zirconium diiodide (#166) was studied in r²SCAN+rVV10, where its net magnetic moment equals 0.00 μB per atom. Within r2SCAN, AlHf4N5 (P3m1) is found to have a net magnetic moment of 0.00 μB per atom. Within r2SCAN, Si2CTe (P-421m) is found to have a net magnetic moment of 0.00 μB per atom. Within r²SCAN+rVV10, Li3Ti3V2Co5Ge5 (#44) is found to have a net magnetic moment of 0.00 μB per atom.